{"compound": "Ir₂Ta", "space_group": "Pnma", "method": "r²SCAN", "minimum plasma energy ħω_p over all directions [eV]": 2.32, "maximum plasma frequency over all directions [eV]": 4.63, "ω_p,a [eV]": 3.85, "ħω_p,b [eV]": 4.63, "Drude plasma frequency for E ∥ c [eV]": 2.32, "√⟨v_F²⟩ [10⁵ m/s]": 4.15}
{"compound": "LaSc2O4", "space_group": "Cmcm", "method": "r²SCAN", "minimum plasma energy ħω_p over all directions [eV]": 1.58, "maximum plasma frequency over all directions [eV]": 4.29, "ω_p,a [eV]": 4.29, "ħω_p,b [eV]": 1.58, "Drude plasma frequency for E ∥ c [eV]": 1.97, "√⟨v_F²⟩ [10⁵ m/s]": 4.62}
{"compound": "W₂TaScC₄", "space_group": "Pnma", "method": "r²SCAN", "minimum plasma energy ħω_p over all directions [eV]": 1.09, "maximum plasma frequency over all directions [eV]": 1.73, "ω_p,a [eV]": 1.09, "ħω_p,b [eV]": 1.73, "Drude plasma frequency for E ∥ c [eV]": 1.68, "√⟨v_F²⟩ [10⁵ m/s]": 3.17}
{"compound": "GaNb₃Si₅", "space_group": "P3₁21", "method": "r²SCAN", "minimum plasma energy ħω_p over all directions [eV]": 2.83, "maximum plasma frequency over all directions [eV]": 3.66, "ω_p,a [eV]": 2.83, "ħω_p,b [eV]": 2.83, "Drude plasma frequency for E ∥ c [eV]": 3.66, "√⟨v_F²⟩ [10⁵ m/s]": 5.41}
{"compound": "IrRuFeGe", "space_group": "F4̄3m", "method": "r²SCAN", "minimum plasma energy ħω_p over all directions [eV]": 4.14, "maximum plasma frequency over all directions [eV]": 4.14, "ω_p,a [eV]": 4.14, "ħω_p,b [eV]": 4.14, "Drude plasma frequency for E ∥ c [eV]": 4.14, "√⟨v_F²⟩ [10⁵ m/s]": 4.06}
{"compound": "ZrScN₂", "space_group": "R3̄m", "method": "r²SCAN", "minimum plasma energy ħω_p over all directions [eV]": 6.30, "maximum plasma frequency over all directions [eV]": 6.53, "ω_p,a [eV]": 6.53, "ħω_p,b [eV]": 6.53, "Drude plasma frequency for E ∥ c [eV]": 6.30, "√⟨v_F²⟩ [10⁵ m/s]": 8.79}
{"compound": "HfGe", "space_group": "Pnma", "method": "r²SCAN", "minimum plasma energy ħω_p over all directions [eV]": 2.44, "maximum plasma frequency over all directions [eV]": 2.66, "ω_p,a [eV]": 2.44, "ħω_p,b [eV]": 2.66, "Drude plasma frequency for E ∥ c [eV]": 2.58, "√⟨v_F²⟩ [10⁵ m/s]": 5.26}
{"compound": "WN", "space_group": "Pm-3m", "method": "r²SCAN", "minimum plasma energy ħω_p over all directions [eV]": 5.46, "maximum plasma frequency over all directions [eV]": 5.46, "ω_p,a [eV]": 5.46, "ħω_p,b [eV]": 5.46, "Drude plasma frequency for E ∥ c [eV]": 5.46, "√⟨v_F²⟩ [10⁵ m/s]": 7.15}
{"compound": "W₃TaN₆", "space_group": "Pmn2₁", "method": "r²SCAN", "minimum plasma energy ħω_p over all directions [eV]": 0.28, "maximum plasma frequency over all directions [eV]": 3.67, "ω_p,a [eV]": 3.67, "ħω_p,b [eV]": 0.29, "Drude plasma frequency for E ∥ c [eV]": 0.28, "√⟨v_F²⟩ [10⁵ m/s]": 6.06}
{"compound": "La₃Ge₅", "space_group": "P6̄2m", "method": "r²SCAN", "minimum plasma energy ħω_p over all directions [eV]": 2.59, "maximum plasma frequency over all directions [eV]": 3.04, "ω_p,a [eV]": 2.59, "ħω_p,b [eV]": 2.59, "Drude plasma frequency for E ∥ c [eV]": 3.04, "√⟨v_F²⟩ [10⁵ m/s]": 4.07}